Calculated properties

Formula  Symmetry  Functional  Calculated band gap [eV]
TlZn7Ba2  P-4m2  optPBE-vdW  0.00